Calculations on one impact of a neutral 25 eV Ar atom on O/Mo(110) (2×1), θ = 0.5 ML, threefold-hollow adsorption (along the surface normal, aimed 0.1 Å off the outermost atom (O), line of flight 0.10 Å from O located 1.1 Å above the top and 1.65 Å from Mo at the top, substrate at 0 K, at maximum projectile force) with RPBE on r²SCAN geometries (remark: not checked against measurements; one trajectory, not a mean) yield a potential energy (relative to the slab at rest and the projectile far away) of 12.01 eV.